crystal & space group & case & theory & remark & result \\
\hline
low-cristobalite SiO₂(101) (single-silanol coverage: 4.9 nm⁻²) & - & band of the bend of CH bonded to two C (mixed with the C-C stretch of CH bonded to two C; the highest in wavenumber of 7 such; one mode per cell) at the reacting site after the step O-H* + SiPh(OMe)3 → O-SiPh(OMe)2* + MeOH, 1.6 nm² cell & PBEsol & not checked against measurements; the product may have lower forms; rough, from few k-points & infrared intensity per cell, sum of the two in-plane polarizations 8.3 km/mol \\
TiSi₂ & Fddd, no. 70 & random substitution of silicon by carbon, 2.9 per 100 lattice sites, or 4% of the Si sites, atoms at rest, averaged over directions & PBEsol + Kubo-Greenwood & not checked against measurements & residual resistivity ρ_0 29.4 μΩ cm; ρ_res/c (c = defect concentration) 10 μΩ cm per % of sites \\
unsupported (001) nanosheet comprising 4 cationic layers of t-Hf₀.₅Zr₀.₅O₂ (P42/nmc) & - & indexed on a 3.6 × 3.6 × 5.2 Å cell, Hf and Zr in alternate planes, with 2 × (O replaced by 2 F) on each face per 26 Å² cell & r²SCAN+rVV10 & not checked against measurements; the film left that phase as it relaxed, and what it became depends on the search & surface excess stress per side of the slab, parallel to the 5.06 Å cell axis (negative if compressive) 1.70 N/m; surface excess stress per side of the slab, at right angles to the 5.06 Å cell axis (negative if compressive) -1.61 N/m; absolute in-plane excess shear stress per surface parallel to the 5.06 Å cell edge 0.01 N/m \\
W(110) (clean surface) & - & inhibitor layer of methanethiol (bound by MeSH → CH3S* + ½ H2), 1.48 nm² cell, 0.7 molecules per nm² & r²SCAN+rVV10 & its electronic state is in doubt & mean sulfur-tungsten bond length to the surface 2.43 angstrom; mean net Bader charge of the largest adsorbed fragment per molecule -0.59 e; shift in the slab cell's dipole moment on inhibitor coverage, relative to the uninhibited surface (positive end towards vacuum counted as positive) 0.47 e Å \\
TiCl₄ adsorbed on amorphous HfO₂ (F: 6.7 nm⁻²) & - & coverage 0.84 per nm², intact & rev-vdW-DF2//r²SCAN+rVV10 & not checked against measurements; one small patch, and a learned potential made the glass; the surface is metastable, as it has a lower form; a bond of the surface opens & adsorption energy E_ads (negative = exothermic) -0.85 eV \\
diamond cubic Si & Fd-3m & Ga on Si's site next to Pt on Si's site, net spin 0 μB at charge +1 and 1 μB at charge 0 & r2SCAN & this method missed its lab check & charge-state transition level (+1/0) referenced to the VBM 0.29 eV; charge-state transition level (+1/0) under the CBM 0.49 eV \\
[Sn(HO₂)₃(OH)₃]²⁻(aq) & - & octahedral, singlet, ligand bound by 3 O, protonated at O ×3; ligand, in any protonation state: peroxide & ωB97M-V/SMD//B3LYP-D4 with no outer waters & - & IAO net charge q(Sn) 1.88 e; avg. IAO charge on a bound HO₂ ligand -0.71 e; IAO group charge averaged over the hydroxide ligands -0.59 e; intrinsic atomic orbital (IAO) charge of the most positive hydrogen 0.387 e \\
Si-doped tetragonal ZrO₂ (P42/nmc) with 3.12% of the cation sites substituted & - & stress-free, one quasi-random Zr31SiO64 cell & LDA & not checked against measurements & mean optical dielectric constant 5.55 \\
low-density amorphous structure of InGaZnO₄ at 5.24 grams per cubic centimetre & - & O atom (bonded to 2 In and 1 Ga at 1.85 to 2.20 Å), defect-free, quenched sample 2 & r2SCAN & such values missed their lab check; a learned potential made the glass & C_Q (e²qQ/h) of ¹⁷O 5.02 MHz; electric field gradient asymmetry parameter 0.60 \\
the gas-phase ion-pair formation e⁻ + TiCp2Me2 → TiCpMe2⁺ + Cp⁻ + e⁻ & - & - & B2GP-PLYP-D3(BJ)//ωB97X-D3(BJ) & not checked against measurements & thermochemical threshold at 0 K 8.28 eV \\
beta-TiCu₄ & - & r2SCAN structure, axes b < a < c & PBEsol & - & ⟨v_F⟩ 3.43 ×10⁵ m/s \\
the aqueous cleavage of the Ti-O bond of Ti(OH)3-OTi(OH)3 (a cluster model of TiO2) by H3PO4 & - & 3 further explicit waters, etchant at 1 mol/L, a path on which the metal first binds the new group & ωB97M-V/C-PCM//B3LYP-D4 & this method missed its lab check; includes the metal's uptake of water; the metal may hold too few waters; forms with a further bridge, which can be much lower, were left out & free-energy change from the separated reactants to the third intermediate at 25 °C (scissile bond intact, incoming non-water group coordinated to the metal) -15.1 kJ mol⁻¹; product-complex free energy at 25 °C, referenced to the free reactants 17.1 kJ mol⁻¹ \\